Simulation summary

| Compound | Symmetry | Case | Functional | Result |
|---|---|---|---|---|
| ZrIrPdZn | F-43m, cubic | 193Ir Mössbauer spectroscopy | r2SCAN | chemical isomer shift of Ir relative to iridium metal 1.01 mm/s; iridium quadrupole splitting Δ 0.00 mm/s |
| SrIr3Cu2 | P6/mmm | 193Ir Mössbauer spectrum | r2SCAN | chemical isomer shift of Ir relative to iridium metal 1.11 mm/s |
| Y2Ir2Ga3 | C2/m | 193Ir Mössbauer spectrum | r2SCAN | chemical isomer shift of Ir relative to iridium metal 0.66 mm/s |
| Ca6IrTe2 | P-62m, hexagonal | 193Ir Mössbauer spectroscopy | r2SCAN+rVV10 | chemical isomer shift of Ir relative to iridium metal 1.36 mm/s |